DFT results

- [La(C2H5O7P2)(H2O)5](aq), dodecahedral, singlet, ligand bound by 3 phosphoryl O, protonated at alcohol O and phosphoryl O; ligand, in any protonation state: 1-hydroxyethane-1,1-diphosphonate: B3LYP-D4/C-PCM with 12 explicit outer waters mean bond length from La to the ligand's phosphoryl O 2.584 Å, mean bond length from La to water 2.652 Å, number of hydrogen bonds donated to the outer waters 9, number of hydrogen bonds accepted from the outer waters 9